According to r²SCAN+rVV10, K2Mn3Te4 (Ibam) (at 300 K) has an a-axis lattice thermal conductivity of a single 100 nm grain of 0.77 W/m-K, an intragrain lattice thermal conductivity along b for a grain size of 100 nm of 0.77 W/m-K and a κ_L along c in a single 100 nm grain of 0.47 W/m-K.
At the r2SCAN meta-GGA level, CuInAl4Se8 (C2) shows an average second-order on-site IFC of Cu atoms of 53 N/m, an average second-order on-site IFC of In atoms of 141 N/m, an average second-order on-site IFC of Al atoms of 169 N/m and an average second-order on-site IFC of Se atoms of 134 N/m.
According to r2SCAN meta-GGA, ilmenite NaBiO3 (R-3) (at 600 K) has a median v_g (heat carriers, lowest-κ direction) of 1.5 km/s and a median lifetime of heat-carrying phonons along the direction of lowest thermal conductivity of 8.8 ps.
According to r2SCAN meta-GGA, the O(1s) photoemission peak of KSbO3-type KBiO3 (reference: IrO2, in space group 136) has a binding energy below the valence band edge of 527.50 eV, a chemical shift of the core level of -2.50 eV, an initial-state term of the binding energy shift ΔE_B of -3.42 eV and a relaxation contribution to the binding energy shift of 0.91 eV.
According to HSE06 hybrid DFT, La3Mg2Sb3O14 (R-3m) has a high-frequency dielectric constant of 3.73, a refr. index of 1.93, a Δn of 0.001, a reflectance R (hν < E_g) of 0.101 and a high-frequency polarizability α_∞ of 32.7 Å³ per formula unit.
At the r²SCAN+SOC level, CdGeN2 (I-42d) (remark: The undoped crystal's own electrons and holes change the coefficient by 10 μV/K or more up to 10¹⁸ per cm³ at 900 K, and the second set's often at heavier doping and lower temperature too. Those values hang on the gap, and on giving electrons and holes the same relaxation time. r2SCAN usually makes a gap too narrow. HSE06 gives these bands a gap of 2.03 eV) shows a Seebeck coefficient S (undoped, DOS scattering, 900 K) of -608 uV/K.
At the r²SCAN+U level, Ag2NiMnO4 (P2/m) (at 300 K) shows a lattice heat conductivity of 23 W/m-K, a κ_lat without phonon-isotope scattering of 23 W/m-K, a lattice thermal conductivity of a polycrystal with 100 nm grains of 14 W/m-K, a thermal diffusivity of the lattice of 8.2 mm²/s, a volumetric heat capacity at constant volume of 2.76 MJ/(m³ K) and a heat-capacity-weighted anharmonic linewidth (% of frequency) of 0.85.
According to r2SCAN meta-GGA, La3MgAlS7 (P6_3) has an electron Fröhlich coupling constant of 2.15, an electron polaron binding energy E_p of 76 meV, an electron-polaron mass m_pol of 1.4 m0, a Fröhlich electron-phonon coupling parameter for holes of 2.11, a polaronic binding energy of a hole of 74 meV and an effective mass of the hole polaron of 1.6 m0.
According to HSE06 hybrid DFT, CB electrons in NaCl-type PrP has a Seebeck coefficient at 300 K and a carrier concentration of 1e+18 cm⁻³ of -3 uV/K, a Seebeck coefficient at 300 K and a carrier concentration of 1e+19 cm⁻³ of -3 uV/K, a Seebeck coefficient at 300 K and a carrier concentration of 1e+20 cm⁻³ of -7 uV/K and a Seebeck coefficient at 300 K and a carrier concentration of 1e+21 cm⁻³ of -16 uV/K.
At the r2SCAN meta-GGA level, CuScF5 (C2/c) (at 300 K) shows a 50% quantile of the κ_L-weighted phonon frequency distribution of 81 cm^-1 and a 90% quantile of the κ_L-weighted phonon frequency distribution of 342 cm^-1.
According to HSE06+SOC, electrons in Hg(IO3)2 (P21) has a Seebeck coefficient at 900 K and a carrier concentration of 1e+18 cm⁻³ of -723 uV/K, a Seebeck coefficient at 900 K and a carrier concentration of 1e+19 cm⁻³ of -525 uV/K, a Seebeck coefficient at 900 K and a carrier concentration of 1e+20 cm⁻³ of -329 uV/K and a Seebeck coefficient at 900 K and a carrier concentration of 1e+21 cm⁻³ of -145 uV/K.
At the r²SCAN+rVV10 level, InSiTe (R-3m) shows an average volume per atom of 29.8 Å³/atom.
According to r²SCAN+SOC, BiAs3S6 (P21/m) (remark: The undoped crystal's own electrons and holes change the coefficient by 10 μV/K or more up to 10¹⁹ per cm³ at 900 K, and the second set's often at heavier doping and lower temperature too. Those values hang on the gap, and on giving electrons and holes the same relaxation time. r2SCAN usually makes a gap too narrow. HSE06 gives these bands a gap of 1.26 eV) has a Seebeck coefficient S (undoped, DOS scattering, 600 K) of -570 uV/K and a Seebeck coefficient S (undoped, DOS scattering, 900 K) of -407 uV/K.
According to r2SCAN meta-GGA, chalcopyrite CuInS2 (I-42d) has a maximum e_33 over all directions of 0.29 C/m², a maximum longitudinal piezoelectric strain constant of 3.7 pC/N, a largest shear component of the piezoelectric strain tensor of 8.4 pC/N, an absolute value of the hydrostatic piezoelectric modulus d_h of 0.0 pC/N, a maximum longitudinal g coefficient of 33.9 mV m/N and a highest electromechanical coupling constant K² (thickness mode) of 0.6 %.
At the r2SCAN meta-GGA level, Ag6SiF12 (R-3) shows a net magnetization of 0.11 μB per atom.
At the HSE06+SOC level, CB electrons in BiScO3 (Pnma) shows a Seebeck coefficient at 300 K and a carrier concentration of 1e+18 cm⁻³ of -629 uV/K, a Seebeck coefficient at 300 K and a carrier concentration of 1e+19 cm⁻³ of -433 uV/K, a Seebeck coefficient at 300 K and a carrier concentration of 1e+20 cm⁻³ of -253 uV/K and a Seebeck coefficient at 300 K and a carrier concentration of 1e+21 cm⁻³ of -106 uV/K.